Calculated properties

Within r2SCAN, Cs2NbHO3 (I4mm, tetragonal) is found to have a net magnetization of 0.00 μ_B/atom.